Computed values

Compound, Symmetry, Case, Theory, Remark, Result
orthorhombic NbReSi, No. 46, "r2SCAN structure, axes c < a < b", HSE, -, "specific Sharvin conductance, (111) plane 0.140 ×10¹⁵ S/m²"
bare Si(100) in the p(2×2) buckled-dimer reconstruction, -, "O atom (in Cl2MoO; bonded to Mo, and to Si of the surface) of reacted MoOCl4 (split into Cl2MoO (on Si) and 2 × Cl (on Si)), coverage 0.85 per nm²", r2SCAN ΔSCF on r2SCAN+rVV10 geometries, "its lab check passed, but had no case like this; other products may be lower; less sure, as electrons probably drifted into a level that the hole pulls down", "O 1s binding energy (referenced to the vacuum level of the adsorbate-free surface, calibrated to one measured line) 536.42 eV"
amorphous Ga-Zn mixed oxide with a molar Ga-to-Zn ratio of 1:2, -, "O atom (neighbours Ga at 1.81 Å (which has 4 O), Zn at 1.86 Å (2 O), Zn at 1.96 Å (4 O); 5.73 Å from the defect) at an O vacancy holding one H (charge 0; as H on metal; the missing O was bonded to 1 Ga and 2 Zn; nearest metals Ga at 1.8 Å, Zn at 1.9 Å, Zn at 2.1 Å, Zn at 3.0 Å and Ga at 3.4 Å)", r²SCAN, not checked against measurements; a learned potential made the glass; this form is never the stable one in HSE06, oxygen-17 isotropic hyperfine coupling (HFC) -40.2 MHz; principal ¹⁷O HFCC (smallest in magnitude) -30.0 MHz; principal value of A(¹⁷O) with the second-largest magnitude -30.5 MHz; oxygen-17 principal hyperfine parameter A of largest magnitude -60.3 MHz
densified vitreous SiO2, -, "one He atom, at one cell's bottleneck, in a ring of 8 Si and 8 O atoms, centred 1.91 Å from the nearest atom of the undisturbed glass, closest contact He to O 2.16 Å", r2SCAN+rVV10, not checked against measurements; the glass is a bond-switching model, "permeation activation energy E_P (maximum along the most favorable pathway through the glass, measured from the free gas) 0.51 eV; energy barrier for diffusion along the easiest path through the glass (highest point minus lowest-energy site) 0.55 eV; ΔZPE (permeation barrier) 0.06 eV"
gas-phase dissociative ionization e⁻ + Ta(NEt)Cl3 → TaCl3⁺ + NEt + 2 e⁻, -, -, PBE0-D3(BJ)//ωB97X-D3(BJ), not checked against measurements, thermochemical threshold at 0 K 13.59 eV
initially clean amorphous InGaZnO4 with 1.7 O atoms per nm² each replaced by 2 Br, -, "reaction O(surface) + Br2(g) → 2 Br(surface) + 1/2 O2(g), 1.16 nm² cell", r2SCAN+rVV10, not checked against measurements; one patch of a glass that a learned potential made, mean ΔE_rxn from zero up to this coverage -1.76 eV
NH2 adsorbed on the MeCp-precovered Ir(111) surface (1.2 MeCp/nm²), -, 1.61 nm² cell, optB88-vdW//rev-vdW-DF2, the same calculation in rev-vdW-DF2 missed its lab check on clean surfaces; the clean surface's cell may differ in width, change in E_ads with respect to the pristine surface (positive = less strongly bound) 0.16 eV
elementary step NbF3* + * → NbF2* + F* on NbSi2(10-12) with Si termination, -, -, harmonic transition-state theory on rev-vdW-DF2, "this method missed its lab check on barriers; the surface itself rearranges; no saddle, as the path falls straight to the products", "log10(k_1/s⁻¹), forward step, T = 200 °C 11.8; log10(k_1/s⁻¹), forward step, T = 300 °C 11.9; log10(k_1/s⁻¹), forward step, T = 400 °C 12.0; log10 of the backward rate constant in site⁻¹ s⁻¹ at 300 °C and unit coverages 10.2"
the gas-phase dissociation GaCl3(thf) → GaCl3 + THF, -, thf: tetrahydrofuran, ωB97M-V//ωB97X-D3(BJ), not checked against measurements, D_0 1.23 eV
alpha-cobalt, -, "vacancy–Ge complex (V_{Co}–Ge_{Co}), in the lowest form on its migration path", RPBE, a rival form or path lies close; this method missed its lab check, lowest principal value of the force dipole tensor (positive when it dilates the crystal) -1.0 eV; second-largest principal component of the elastic dipole tensor (positive if the defect expands the lattice) -0.4 eV; largest eigenvalue of the defect force-dipole tensor (positive when the defect expands the lattice) -0.2 eV
the reaction HCO* → CO* + H* on Si-terminated C49-TiSi2(021) (axes a < c < b), -, -, optB88-vdW//rev-vdW-DF2, not checked against measurements, reaction energy with each species adsorbed separately -0.03 eV
gas-phase dissociative ionization e⁻ + SiMe2(OiPr) → SiMe2⁺ + OiPr + 2 e⁻, -, -, PBE0-D3(BJ)//ωB97X-D3(BJ), not checked against measurements, thermochemical threshold at 0 K 11.40 eV
amorphous In-Ga-Zn oxide (In:Ga:Zn = 2:1:1), -, "Zn atom (bonded to 3 O at 1.86 to 1.92 Å), defect-free, quenched sample 7", r2SCAN with semicore states, such values missed their lab check; a learned potential made the glass, ⁶⁷Zn quadrupolar coupling constant C_Q 53.7 MHz
amorphous In-Ga mixed oxide with a molar In-to-Ga ratio of 2:1, -, "O atom (bonded to 2 In and 1 Ga; to 3 In and 1 Ga without the defect; 1.66 Å from the defect) at an O vacancy (charge +2; the missing O was bonded to 2 In and 1 Ga; nearest metals Ga at 1.8 Å, In at 2.5 Å, In at 2.6 Å, In at 2.9 Å and In at 3.4 Å)", r²SCAN, "such values missed their lab check; a learned potential made the glass; includes a lasting rearrangement of the glass; the sign means little, as η is near 1", C_Q (e²qQ/h) of ¹⁷O -4.11 MHz; quadrupolar asymmetry parameter η_Q 0.93
wurtzite gallium nitride, -, "N-vacancy-assisted migration of N-site O, path: the lowest for long-range travel within one plane, charge +2", GGA-PBEsol, the pair may not be bound; a rival form or path lies close; not checked against measurements, "lowest principal value of the migration dipole tensor, P_saddle − ⟨P_ground⟩ with the ground state averaged over its orientations (positive when it dilates the lattice) 0.6 eV; second-largest eigenvalue of the migration dipole tensor P_sad − ⟨P_gs⟩, ground state averaged over its orientations, positive sign for dilation 4.4 eV; largest principal value of the saddle-point elastic dipole tensor relative to the orientationally averaged ground-state dipole tensor (positive for lattice expansion) 13.8 eV"
cubic palladium (Pd), No. 225, "vacancy-trapped chlorine, vacancies in equilibrium, under 1 bar of Cl2, if no compound forms", r²SCAN, "not checked against measurements; run without spin, though r2SCAN would give the crystal moments", log10 of the chlorine solubility (atoms per host atom) at 100 °C -19.5; log10 of the chlorine solubility (atoms per host atom) at 400 °C -12.1; log10 of the chlorine solubility (atoms per host atom) at 800 °C -8.5